Crystal	Symmetry	System	Theory	Remark	Result
(111) surface of iridium with 25% of its fcc hollows occupied by oxygen in a 2×2 superstructure	-	surface Ir atom (bonded to 9 Ir, and to O of the adsorbate; 1.2 Å below the adsorbate-free surface's top heavy atom) beside intact adsorbed SiMe3(OH), coverage = 0.98/nm2	r2SCAN on r2SCAN+rVV10 geometries	-	ground-state partial charge on Ir from Bader analysis 0.14 e; Bader charge on Ir in the core-hole state, including the charge of the hole -0.03 e
an extra Ir atom in amorphous ZrSiO4	-	charge +1, mean over cells	DFT (r2SCAN)	a learned potential made the glass	Bader charge of iridium (Ir) at the saddle point of the diffusion hop 0.58 e; net spin moment at the migration saddle point 0.0 μB; NN distance of Ir (migration transition state, TS) 2.00 Å; strain energy of the amorphous host at the migration saddle point 1.66 eV
an extra Ir atom in amorphous TiSi2O6	-	charge 0, mean over cells' lowest sites	DFT (r2SCAN)	a learned potential made the glass	Bader charge on the Ir atom 0.10 e; total magnetization 1 μB
an extra Ir atom in amorphous Si2N2O	-	charge +3, mean over cells' lowest sites	DFT (r2SCAN)	a learned potential made the glass; the guest binds to a flaw of the glass in some cells	Bader charge on the Ir atom 0.93 e; total magnetization 0.7 μB
single interstitial Ir atom in a-Ta3N5	-	charge +2 e, most stable site in each amorphous cell, cell-averaged	DFT (r2SCAN)	a learned potential made the glass; charge or spin leaves the guest in some cells	Bader charge on the Ir atom 0.88 e; total magnetization 1 μB
W2C	P-31m	Ir migration by the interstitial mechanism	DFT (r2SCAN)	-	Bader charge on Ir in the most stable configuration -0.56 e; magnetic moment of the iridium atom in the minimum-energy configuration 0 μB; ground-state relaxation volume 15.3 Å3; closest Ir-C contact in the lowest-energy structure 2.13 Å; closest Ir-W contact in the lowest-energy structure 2.51 Å
extra Ir atom in borophosphosilicate glass at a 3:2:14 ratio of B to P to Si	-	charge -1 e, most stable site in each amorphous cell, cell-averaged	DFT (r2SCAN)	the glass is a bond-switching model	Bader charge on the Ir atom -0.32 e; total magnetization 0.0 μB
MoSi2	I4/mmm	cleavage through a sheet of Ir on Mo sites in the (001) plane, C11b structure, 2.44 Ir per nm² or 1 per 4 primitive cells of the plane, neutral cell, cut between atomic planes 1.33 Å apart, with Si outermost on both sides, with Ir in the crystal before cleaving	DFT (r2SCAN)	-	Bader charge on Ir -1.37 e; d_min(Ir-Si) 2.63 Å; out-of-plane expansion at the sheet -0.01 Å
TaSi2	P6222	Ir migration by the vacancy mechanism, on Si's site, paired with a vacancy of Si	DFT (r2SCAN)	-	Bader atomic charge of iridium in the transition-state configuration -1.53 e; magnetic moment of Ir at the transition state 0 μB; defect relaxation volume in the saddle-point configuration 5.7 Å3; shortest Ir-Si interatomic distance at the saddle point 2.41 Å; shortest Ir-Ta interatomic distance at the saddle point 2.66 Å
single interstitial Ir atom in a-Nb2O5	-	charge +2 e, most stable site in each amorphous cell, cell-averaged	DFT (r2SCAN)	a learned potential made the glass; charge or spin leaves the guest in some cells	Bader charge on the Ir atom 1.33 e; total magnetization 1 μB
Ni2Si	Pnma, No. 62	Ir_i diffusion, short axis b, intermediate axis a, long axis c	DFT (r2SCAN)	-	Bader atomic charge of iridium in the transition-state configuration -1.51 e; magnetic moment of Ir at the transition state 0 μB; defect relaxation volume in the saddle-point configuration 26.4 Å3; shortest Ir-Si interatomic distance at the saddle point 2.19 Å; shortest Ir-Ni interatomic distance at the saddle point 2.28 Å
4H-SiC	P63mc, No. 186	interstitial Ir (Ir_i), 4H polytype, charge -1, atom: Ir with 4 C at 2.02 to 2.24 Å and 6 Si at 2.15 to 2.59 Å, part of the defect	DFT (r2SCAN)	-	ground-state q_Bader(Ir) -1.29 e